r2SCAN gives sigma-5 (210)[001] symmetric tilt grain boundary in fcc Cu with Nb impurity (substituting on the most open Cu site, one solute atom per 0.86 nm²) (remark: this method missed its lab check) a segregation energy from a substitutional site in bulk Cu (negative if bound) of -0.63 eV. r2SCAN gives Bi at the Ta-terminated Cu(111)/B1-TaN(111) coincidence interface (substituting on the most open Cu site, one solute atom per 0.72 nm², matched at 13:9 surface cells, rotated by 13.9°, TaN strained by -2.3% and -2.3%) (remark: not checked against measurements; an idealized interface, with no sites tried inside the TaN; the partner has distorted) a segregation energy from a substitutional site in bulk Cu (negative if bound) of -0.11 eV. r2SCAN gives Mg at the coincidence interface of Cu(111) with Al-terminated wurtzite AlN(0001) (substituting on the most compressed Cu site, one solute atom per 0.72 nm², matched at 13:9 surface cells, rotated by 13.9°, AlN strained by -2.2% and -2.2%) (remark: not checked against measurements; an idealized interface, with no sites tried inside the AlN) a segregation energy from a substitutional site in bulk Cu (negative if bound) of 0.11 eV. r2SCAN predicts that Mg at the coincidence-site interface formed by joining Cu(111) to W(110) (one solute atom per 1.11 nm², matched at 10:8 surface cells, rotated by 5.3°, W strained by -0.3% and -2.3%) (remark: not checked against measurements; an idealized interface, with no sites tried inside the W) has a segregation energy from a substitutional site in bulk Cu (negative if bound) (most stable site) of -0.10 eV. r2SCAN gives In segregated to the coincidence interface between Cu(001) and TiN(001) (substituting for Cu 0.9 Å from the interface plane, one solute atom per 0.83 nm², matched at 13:9 surface cells, rotated by 33.7°, TiN strained by 1.5% and 1.5%) (remark: not checked against measurements; an idealized interface, with no sites tried inside the TiN) a segregation energy from a substitutional site in bulk Cu (negative if bound) of -0.31 eV.